Simulation summary

We ran r²SCAN ΔSCF on r²SCAN+rVV10 geometries on an O atom (in CHO2; bonded to C, and to Zn of the surface; one of 2 alike) of the adsorbed product of the step OH* + HCOOH → O2CH* + H2O on hydroxyl-terminated wurtzite ZnO(0001) with bridging OH at a surface density of 5.6 nm⁻² (surface coverage 0.92 nm⁻²) (remark: not checked against measurements; the slab has an unscreened polarization field; the product may have lower forms) and found that its chemical shift ΔE_b of the oxygen 1s binding energy relative to oxygen bonded to carbon in HCOOH vapour is -3.27 eV, its initial-state term of ΔE_B(O 1s) relative to O attached to C in HCOOH gas is -1.14 eV and its final-state contribution to the O 1s core-level shift relative to O bonded to C in gas-phase HCOOH is -2.13 eV. We ran r²SCAN+rVV10 on rev-vdW-DF2 geometries on an ordered monolayer of the amine C10H6F17N (R-NH2 → RNH2*, R = 1H,1H,2H,2H-perfluorodecyl) on bare Cu(110) (3.19 molecules per nm², 2 per cell) (remark: this kind of calculation missed its lab check; such changes were mostly too negative; a thicker slab binds a little more weakly) and found that its work function change upon coating is -1.12 eV. We ran HSE on a Si dangling bond (backed by one Ge, one O and one Si) with P in place of the Si near the interface of HfO2/SiO2 on Si0.5Ge0.5(001) strained to Si (lower Si₀.₅Ge₀.₅ (001) face against SiO₂, interface 4, 0.4 Å into Si₀.₅Ge₀.₅) (remark: one site in one model) and found that its spin-only total magnetic moment of the supercell, charge state 0 is 0.00 μB, its distance from the P atom to its nearest bonded neighbor, O, in the 0 charge state is 1.632 Å and its q_IAO(P), charge state 0 is 0.39 e. When NH₃ on Al/Co-terminated CoAl(110) in the presence of preadsorbed iodine (3.3 × 10¹⁴ atoms/cm²) (slab area 0.91 × 10⁻¹⁴ cm² per cell) is calculated with rev-vdW-DF2, the net Bader charge of the adsorbate is 0.10 e, the ΔΦ (after minus before adsorption) is -0.54 eV and the highest harmonic vibrational frequency of the adsorbate is 3402 1/cm. We ran rev-vdW-DF2 on solid Fe(C13H15N2)2 (C13H15N2 has SMILES CC(C)(C)[N-]c1cccc2cccnc12) (molecular crystal, space group C2/c, 4 formula units per primitive cell) (remark: this method missed its lab check on differences between like compounds; this functional's sublimation energies depend on the pseudopotentials) and found that its energy of sublimation in the static-lattice approximation is 164.6 kJ mol⁻¹, its sublimation enthalpy at 298 K from the static energy with a −2RT correction is 159.6 kJ mol⁻¹, its static sublimation energy without molecular relaxation is 173.4 kJ mol⁻¹ and its negative of the intramolecular strain energy in the crystal is -8.8 kJ mol⁻¹. When the etch step *Ta + *OH + HF(g) → *Ta-F + H2O(g) (HF turning OH into H2O) on a-Ta₂O₅ with 4.7 surface OH sites per nm² (site Ta initially bonded to O at 1.90, 1.90, 1.90, 2.04, 2.09 and 2.10 Å, 1.27 nm² cell) is calculated with HSE06-D3(BJ)//r²SCAN+rVV10 (remark: not checked against measurements; one patch of a glass that a learned potential made; other bonds change too; the surface is metastable, as it has a lower form), the adsorption energy E_ads before reaction (negative = exothermic) is -0.95 eV. When 3C-SiC (space group F-43m) doped with 3.0×10²¹ cm⁻³ Tl occupying 6.25% of the C sites (periodic charge-neutral doping, pristine r2SCAN lattice constants, SOC not included) is calculated with r²SCAN (remark: not checked against measurements), the magnetic moment per dopant atom is 0.31 μB, the local spin moment m_Tl is 0.06 μB and the magnetic moment on the atoms neighboring Tl is 0.05 μB. We ran BEEF-vdW on rescaled rev-vdW-DF2 geometries on one Zr atom replacing one Si atom 1.9 Å under the Si-terminated (011) face of PtSi (indices refer to a cell with b < a < c) (remark: the same calculation in rev-vdW-DF2 missed its lab check on pure metals) and found that its Zr_Si defect formation energy with chemical potentials from solid Zr and solid Si is 0.31 eV and its segregation energy ΔE_seg referenced to a like site 5.1 Å beneath the surface (negative values favour this site) is -0.02 eV.